First-principles data

conversion of surface-bound BH3 to surface-bound BH2 and one H adatom on Ru(10-15) with acac preadsorbed at an areal density of 1.8 nm⁻², 1.69 nm² cell, acac: acetylacetonate; RPBE//rev-vdW-DF2 (remark: the barrier may be too high, as the path starts above the reactants' lowest state; the clean surface's cell may differ in width); coverage-induced shift of the transition-state energy from its clean-surface value, both relative to the gas phase 0.37 eV